Computed values

## AlN, H–B complex (H_i–B_Al), charge 0, spin 1/2, about Cs symmetry, nucleus: Al with 4 N at 1.89 to 1.93 Å, 3.13 Å from the atom with the most spin, mean of 2 alike
DD-PBE0 on HSE06 geometries results
remark: this charge is never the stable one
²⁷Al quadrupolar coupling constant: 1.91 MHz
net unpaired spin inside the atomic Voronoi polyhedron: 0.012 electrons

## alpha-Al2O3, Na at the Al position (NaAl), charge 0, spin 1, about C1 symmetry, nucleus: Al with 6 O at 1.83 to 2.00 Å, 1.86 Å from the atom with the most spin, mean of 2 alike
HSE06 results
²⁷Al quadrupolar coupling constant: -2.13 MHz
EFG asymmetry parameter η: 0.73
net unpaired spin inside the atomic Voronoi polyhedron: -0.004 electrons
s-projected spin magnetization within the atom's PAW sphere: -0.002 electrons
atomic p spin population ρp (PAW sphere): -0.004 electrons